[r²SCAN+rVV10] ZrSnS3 in Pnma, (103) facet: surface energy = 0.3 J/m2
[r2SCAN] BaAl3Sn in I4mm, (001) surface: surface energy = 0.7 J/m2